r2SCAN gives Co1 Ge2 Ir1 Y1 (I-4m2) a states at the Fermi level of 0.47 per eV per atom. r2SCAN gives Au1 S1 Sc2 (Cmcm) a formation energy of -1.5 eV per atom. r2SCAN+rVV10 predicts that Ga2 I6 Sn1 (R3) has a hole mass (in the ab plane) of 2.1 m_e and a hole mass (along c) of 0.64 m_e. r2SCAN+rVV10 gives Cs4 Er1 La3 S8 (R-3m) an energy above hull of 13 meV/atom and a density of 4.56 g/cm³. r2SCAN predicts that Co3 Ga2 Mn1 (P-3m1) has a nearest neighbours (Co–Ga) of 2.40 Å and a nearest neighbours (Mn–Co) of 2.45 Å. r2SCAN gives Pt5Ge2 (C2/c) an absorption of a small sphere in water (400 to 700 nm) of 16 μm²/μm³ and an absorption of a small sphere in water (700 to 1350 nm) of 4.4 μm²/μm³. r2SCAN+rVV10 gives RbCaAcCl6 (P-31c) a volume of 35 Å³ per atom. r2SCAN predicts that C1 Mg1 Mn1 Ni2 (P4/mmm) has a permittivity at 633 nm (ε1) of -0.30 and a permittivity at 633 nm (ε2) of 22. r2SCAN predicts that Sb-121 Moessbauer spectrometry of Co2 O24 P6 Sb1 Ti3 (P1) has an isomer shift against InSb (Sb) of -10.24 mm/s, a quadrupole coupling (Sb) of 0.87 mm/s, a field gradient Vzz (Sb) of -1.98 ×10²¹ V/m² and a field gradient's asymmetry (Sb) of 0.73. r2SCAN+rVV10 predicts that H2 I1 Li1 (Cmcm) has a formation energy of -0.7 eV per atom. r2SCAN gives Ba2 Ir1 Rh1 Zn6 (R-3m) a field gradient Vzz (Ba) of -0.84 ×10²¹ V/m², a field gradient's asymmetry (Ba) of 0.00, a quadrupole coupling size (Ba) of 4.79 MHz, a highest NQR line (Ba) of 2.40 MHz, a field gradient Vzz (Rh) of 3.25 ×10²¹ V/m² and a field gradient's asymmetry (Rh) of 0.00. r2SCAN gives Bi1 Ce1 Pd6 (P4/mmm) a states at the Fermi level of 0.48 per eV per atom.